First-principles data

SrNi2F6 (P-31m, #162) / DFT (LDA) / largest atomic spin magnetic moment 1.641 μ_B
Na4IrO4 (C2/m, #12) / vdW-DF-C09 / largest atomic spin magnetic moment 1.572 μ_B
Fr2MoAgI6 (Fm-3m, #225) / WC / largest atomic spin magnetic moment 2.159 μ_B
TiCrSi3C5 (P3m1) / v2-sregTM / largest atomic spin magnetic moment 2.023 μ_B